Calculated properties

Ti3TaCo2 (P4/mmm) | DFT-r2SCAN | d_NN(Ti–Co) 2.59 Å | d_NN(Ti–Ta) 2.88 Å
CsBiCr2O8 (P-3) | DFT-r2SCAN | energy separation ΔE to the next valence band 0.63 eV
HfRhZnAl (F-43m) | DFT-r2SCAN | theoretical E_g^SOC 0.00 eV
Sc6GeP2Te3 (C2/m) | DFT-r2SCAN | heat of formation -1.45 eV/atom
Sr4AsS2Cl (I4/mmm) | r2SCAN+rVV10 | electron DOS effective mass 0.75 mₑ | effective density of states in the conduction band at room temperature 1.6e+19 cm^-3 | spacing of the two lowest CBs 0.00 eV | hole mass 0.58 mₑ | hole DOS effective mass 0.97 mₑ | N_v at room temperature 2.4e+19 cm^-3
YMoRu (Imma) | DFT-r2SCAN | avg. Bader vol. (Y) 14.7 Å3 | avg. Bader vol. (Mo) 19.2 Å3 | avg. Bader vol. (Ru) 22.1 Å3
Gd3NSe3 (Pnma) | DFT-r2SCAN | nitrogen site moment -0.04 Bohr magnetons
SrNiAl4Si2 (P4/mmm) | DFT-r2SCAN | ε″ (interband, 3 eV) 24 | ε″ (interband, 5 eV) 8.6
Rh6SnSb (Fm-3m), 119Sn nuclear gamma resonance (NGR) spectrum | DFT-r2SCAN | Sn IS vs. CaSnO3 or SnO2 1.31 mm/s | tin quadrupole splitting Δ 0.00 mm/s
ScZr3C4 (P2/c) | DFT-r2SCAN | elastic modulus c11 397 GPa | elastic modulus c12 113 GPa | elastic modulus c13 118 GPa | elastic modulus c22 402 GPa | elastic modulus c23 118 GPa | elastic modulus c33 396 GPa
SrIrIn3 (Imma) | DFT-r2SCAN | avg. Bader vol. (Sr) 23.4 Å3 | avg. Bader vol. (Ir) 27.2 Å3 | avg. Bader vol. (In) 28.7 Å3
In2TiTa2S6 (C2/m) | DFT-r2SCAN | Fermi-level DOS projected onto In 5s orbitals (per eV per In atom) 0.072 | Fermi-level DOS projected onto In 5p orbitals (per eV per In atom) 0.22 | Fermi-level DOS projected onto Ti 3d orbitals (per eV per Ti atom) 1.17 | Fermi-level DOS projected onto Ta 5d orbitals (per eV per Ta atom) 0.62 | Fermi-level DOS projected onto S 3p orbitals (per eV per S atom) 0.093